First-principles data

formula; space group; case; functional; remark; result
YIn2AlN4; Pm; -; DFT (PBEsol); -; lowest optical phonon frequency at Γ (imaginary shown as negative) 86.65 cm-1
hexagonal LaPtSn; P-6m2; -; DFT (PBEsol); without LO-TO splitting; highest-frequency Γ mode without LO–TO splitting 178 cm-1
monoclinic Ag2Al2S3Te; C2; -; r2SCAN+D4; -; "average ε_∞ 5.887; long-wavelength refractive index n_∞ averaged over polarisation directions 2.426"
cubic MgTiRhTl; F-43m; -; TPSSh; -; computed smallest direct gap 1.474 eV
YCuZn; Cmcm; on the lattice of YPdZn; r2SCAN meta-GGA; -; "mean nearest-neighbour (NN) spacing 2.751 angstrom; ⟨d⟩ from the Cu site to its 11 NNs 2.913 angstrom"
tetragonal lanthanum copper oxytelluride; P4/nmm; -; DFT-LDA; -; volume 19.0 A^3/atom
rhombohedral MgPb3SnS5; R3m; -3.6% [0001] uniaxial strain; DFT (PBEsol); -; volume 23.4 A^3/atom
orthorhombic ScAuO3; Cmmm; -; DFT (PBEsol); -; volume 12.7 A^3/atom